Q: What does PBEsol give for the (001) surface of ZrNb₂Mo₂ (Cmcm) (7.0 Å thin film)?
A: The D(E) averaged from about 0.2 eV below to about 0.2 eV above EF is 1.235 states/eV per atom.

Q: What does PBEsol give for a neutral Cu-on-Sc antisite (Cu_Sc) in ScCu₄Al (F-43m) (24-atom cell, μi = μi(pure element))?
A: The formation energy E_f is 1.98 eV.